Simulation summary

According to transition-state theory with Eckart tunneling on PW6B95-D3(BJ)//ωB97X-D3(BJ), the gas-phase reaction Si(CH3)3(N(CH3)2) + SiH(OSiH3)3 → SiH(CH3)3 + Si(OSiH3)3(N(CH3)2) (second reactant: a molecular model of a hydride; surface modeled: silica) (remark: not checked against measurements) has a log10 of the rate constant in cm³ molecule⁻¹ s⁻¹ (100 °C, high-pressure limit) of -31.3, a log10 of the rate constant in cm³ molecule⁻¹ s⁻¹ (200 °C, high-pressure limit) of -28.4, a log10 of the rate constant in cm³ molecule⁻¹ s⁻¹ (300 °C, high-pressure limit) of -26.4 and a log10 of the rate constant in cm³ molecule⁻¹ s⁻¹ (400 °C, high-pressure limit) of -25.0.